BaCu2S2 (P21/c, #14) / DFT-r2SCAN / calculated direct gap Eg^dir: 0.73 eV; vs experimental value: BaCu2S2 (α, Pnma): band gap 2.3 eV
Mg2Zn2SiN4 (Pbca, #61), spin-unpolarized / DFT-r2SCAN / D_calc: 4.35 g/cm³ / E_coh per atom: 4.09 eV per atom
Zn2CrO4 (Fd-3m), double counting: following, kelvin: 600 / PBEsol+DMFT at 600 K, paramagnetic / paramagnetic DFT+DMFT gap: 1.1 eV / maximum persistent local magnetic moment along one axis in the paramagnetic state (DMFT): 1.90 μ_B / largest equal-time local moment along one axis in DMFT: 2.24 μ_B
orthorhombic SiS2 (Ibam) / DFT-r2SCAN / D_calc: 1.92 g/cm³ / decomposition energy ΔEd (compound minus competing phases): -440 meV atom⁻¹ / E_coh per atom: 4.28 eV per atom; vs experimental value: density 2.04 g/cm³ (orthorhombic), cohesive energy 4.21 eV per atom (heats of formation)